At the r2SCAN+U+rVV10 level, GeWO₅ [P2/c, No. 13] shows an atomic volume of 12.0 Å³/atom.